Calculated properties

| Formula | Case | Theory | Mean coordination bond length ⟨Ru–O_lig⟩ [angstrom] | Mean ruthenium–oxygen distance for coordinated OH⁻ [angstrom] | Average Ru–OH₂ bond length [angstrom] | Number of hydrogen bonds accepted from the solute by outer-shell water molecules | no. of H-bonds accepted from outer H₂O |
|---|---|---|---|---|---|---|---|
| [Ru(HO$_2$)$_2$(OH)$_2$(H$_2$O)$_2$] (solvent: water) | octahedral, triplet, ligand bound by 2 O, protonated at O ×2; ligand, in any protonation state: peroxide | B3LYP-D4/C-PCM with 12 explicit outer waters | 1.933 | 1.966 | 2.117 | 6 | 5 |